First-principles data

Task: estimate the r²SCAN+U result for InFeF6 [R-3].
Answer: closest Fe–F contact distance 1.94 Å and closest In–F contact distance 2.08 Å

Task: estimate the r²SCAN+rVV10 result for TaCuAg2Te4 [P-42m] (600 K).
Answer: upper cut-off frequency enclosing 50% of the integrated spectral thermal conductivity κ(ω) for 100 nm grains 25 cm^-1 and upper cut-off frequency enclosing 90% of the integrated spectral thermal conductivity κ(ω) for 100 nm grains 49 cm^-1

Q: What does r²SCAN+U give for CaNi2O3(O2) [Pmmn]?
A: The volume is 12.8 Å³ per atom.

Q: What does HSE06+SOC give for electrons in PtN2S2 [C2/m]?
A: The 300 K Seebeck coefficient when doped to 1e+18 carriers per cubic centimeter is -723 uV/K, the 300 K Seebeck coefficient when doped to 1e+19 carriers per cubic centimeter is -524 uV/K, the 300 K Seebeck coefficient when doped to 1e+20 carriers per cubic centimeter is -328 uV/K and the 300 K Seebeck coefficient when doped to 1e+21 carriers per cubic centimeter is -142 uV/K.